[PBEsol ΔSCF on r2SCAN geometries] α-Al2O3 [R-3c, rhombohedral], (Cl(O) + Y(Al)) complex, charge +1, atom: Y with 9 O at 2.02 to 3.00 Å and 1 Cl at 2.54 Å, part of the defect (remark: such values missed their lab check, which had only other elements): Y 3d XPS chemical shift vs. Y on the Al site (q = 0) = 0.58 eV
[HSE06 ΔSCF on r2SCAN geometries] cubic Y2O3, point defect Sc(Y), charge 0, on the Y site with 6 O at 2.28 Å, atom: Y with 6 O at 2.24 to 2.34 Å, 4.0 Å from the defect (remark: such values missed their lab check, which had only other elements): Y 3d BE shift referenced to the same crystallographic site in the pristine host = 0.01 eV, Y 3d core-level shift with respect to the site-averaged pristine bulk value = -0.01 eV
[HSE06 ΔSCF on r2SCAN geometries] α-quartz GeO2, (Y(Ge) + Y(Ge)) complex, charge 0, atom: Y with 7 O at 2.10 to 3.02 Å, part of the defect (remark: such values missed their lab check, which had only other elements): Y 3d XPS chemical shift vs. Y on the Ge site (q = -1) = 2.07 eV
[HSE06 ΔSCF on r2SCAN geometries] romarchite (SnO), (Y(Sn) + V(Sn)) complex, charge -1, atom: Y with 5 O at 2.18 to 2.28 Å, part of the defect (remark: such values missed their lab check, which had only other elements): Y 3d XPS chemical shift vs. Y on the Sn site (q = +1) = -0.77 eV
[PBEsol ΔSCF on r2SCAN geometries] HfZrO4 [Pc], Al on Hf's site next to Y on Hf's site, polar orthorhombic phase, Hf and Zr in alternate (001) planes, charge -2, atom: Y with 7 O at 2.16 to 2.45 Å, part of the defect (remark: such values missed their lab check, which had only other elements): Y 3d XPS chemical shift vs. Y on the Hf site (q = -1) = -0.05 eV
[PBEsol ΔSCF on r2SCAN geometries] monoclinic HfO2, (Y(Hf) + Cu(i)) complex, charge 0, atom: Y with 7 O at 2.17 to 2.33 Å, part of the defect (remark: such values missed their lab check, which had only other elements): Y 3d XPS chemical shift vs. Y on the Hf site (q = -1) = 0.34 eV
[HSE06 ΔSCF on r2SCAN geometries] A-type La2O3, (Y(La) + Zr(La)) complex, charge -1, atom: Y with 6 O at 2.21 to 2.45 Å, part of the defect (remark: such values missed their lab check, which had only other elements): Y 3d XPS chemical shift vs. Y on the La site (q = 0) = -0.52 eV
[HSE06 ΔSCF on r2SCAN geometries] monoclinic ZrO2, (Y(Zr) + H(i)) complex, charge 0, atom: Y with 7 O at 2.16 to 2.36 Å and 1 H at 2.73 Å, part of the defect (remark: such values missed their lab check, which had only other elements): Y 3d XPS chemical shift vs. Y on the Zr site (q = -1) = 0.39 eV